r2SCAN meta-GGA predicts that LaIrGeP [P4/nmm] has a heat of formation of -1.1 eV/atom.
r2SCAN meta-GGA gives BCo4P3 [#6] a heat of formation of -0.4 eV/atom.
r2SCAN meta-GGA gives CaO5Ti2 [#5] a heat of formation of -3.4 eV/atom.
r2SCAN+rVV10 gives Y2MnCo [R3m] a heat of formation of 0.0 eV/atom.
r2SCAN meta-GGA predicts that Y3RhPd2In2Sn [Amm2] has a heat of formation of -0.9 eV/atom.
r2SCAN+rVV10 predicts that Ca3GaAs3 [P63/m] has a heat of formation of -1.1 eV/atom.
r2SCAN+rVV10 gives AlAt4Au [#82] a heat of formation of -0.3 eV/atom.
r2SCAN meta-GGA predicts that FeLa2N3 [#15] has a heat of formation of -1.2 eV/atom.
r2SCAN meta-GGA gives AgLaOS [#54] a heat of formation of -2.2 eV/atom.
r2SCAN meta-GGA gives B2GeO8Tb2 [#60] a heat of formation of -3.0 eV/atom.
r2SCAN+rVV10 gives C19H18O [#9] a heat of formation of 0.0 eV/atom.
r2SCAN meta-GGA predicts that LaSc4 [I4/m] has a heat of formation of 0.1 eV/atom.
r2SCAN meta-GGA gives AuInPdPt [#47] a heat of formation of -0.4 eV/atom.
r2SCAN meta-GGA gives CuO4Y2 [#64] a heat of formation of -3.0 eV/atom.
r2SCAN meta-GGA predicts that Ni2Sc6Si [#71] has a heat of formation of -0.4 eV/atom.
r2SCAN meta-GGA predicts that La3CuZn [Cmcm] has a heat of formation of -0.2 eV/atom.